DFT results

Q: What does PBE+D3(BJ) give for an atomically thin sheet of InSbTe3 in R3m, No. 160 (2 layers thick)?
A: The cleavage energy E_cl is 0.5 J m⁻².

Q: What does PBEsol give for a (0001) film of NbSi2 (about 9 Å thick, with Mo for the outermost Nb)?
A: The calculated E_gap is 0.0 eV.

Q: What does r2SCAN give for the (001) surface of magnesium zinc oxide (Mg2ZnO3) in Immm, No. 71 (9.1 Å slab)?
A: The calculated E_gap is 1.9 eV.

Task: estimate the PBEsol result for the (110) surface of Pb2SeTe in Pmc21 (15.9 Å film).
Answer: ionization potential (IP) 4.5 eV